Computed values

Calculations on a sheet of Nb3WTe6S2 with r2SCAN+rVV10 (remark: doubtful: it includes the strain energy of another functional's geometry) yield an energy of mixing from W2Te3S and Nb2Te3S as such sheets of -1.483 meV/atom.